Simulation summary

CsAuZnTeSe (C2/m, no. 12) was studied in PBEsol, where its bulk modulus equals 20 GPa.